First-principles data

We ran r²SCAN ΔSCF on r²SCAN+rVV10 geometries on a surface O atom (bonded to 2 Hf, and to Al of the adsorbate; 0.2 Å below the adsorbate-free surface's top heavy atom) beside intact adsorbed AlCl3 on monoclinic HfO2 with a fluorinated (001) face carrying bridging fluorine at an areal density of 7.6 nm⁻² (coverage 0.95 per nm²) (remark: its lab check passed, but had no case like this; one of several forms of this termination; the surface is metastable, as it has a lower form) and found that its core-level O 1s binding energy (from the vacuum level of the adsorbate-free surface, calibrated to one measured line) is 536.83 eV, its core-level O 1s binding-energy shift (relative to the substrate's own line) is 0.39 eV, its initial-state part of the O 1s shift (relative to the substrate's own line) is -0.14 eV and its final-state (screening) part of the O 1s shift (relative to the substrate's own line) is 0.53 eV.
We ran r²SCAN ΔSCF on r²SCAN+rVV10 geometries on a surface O atom (bonded to H and Si, and to Fe of the adsorbate; donating an H bond to O; 0.3 Å below the adsorbate-free surface's top heavy atom) beside the adsorbed product of the step Fe(CO)5 → Fe(CO)4* + CO on SiO2(101) (α-cristobalite, single SiOH: 4.9 nm⁻²) (coverage 0.61 per nm²) (remark: its lab check passed, but had no case like this; the product may have lower forms; less sure, as electrons probably drifted into a level that the hole pulls down) and found that its core-level O 1s binding energy (from the vacuum level of the adsorbate-free surface, calibrated to one measured line) is 539.04 eV, its core-level O 1s binding-energy shift (relative to the substrate's own line) is 1.07 eV and its final-state (screening) part of the O 1s shift (relative to the substrate's own line) is 0.04 eV.